(010) Na2CoGaO4 surface (C2/m), film thickness 7.3 Å; r²SCAN+rVV10; calculated smallest direct gap 0.654 eV
MgCdS2 (P3m1), (11-20) surface, 4.1 Å film; PBE0@PBE; calculated smallest direct gap 4.643 eV